First-principles data

Within PBEsol+D3(BJ), K3RbAl4As4O2 (P1) (remark: doubtful: it includes the strain energy of another functional's geometry) is found to have a formation energy referenced to the C2/m phases of Rb2Al2As2O and K2Al2As2O of 2.940 meV atom⁻¹.
Within r2SCAN meta-GGA, KRbAl2As2O (P-1) is found to have a formation energy referenced to the C2/m phases of Rb2Al2As2O and K2Al2As2O of 2.926 meV atom⁻¹.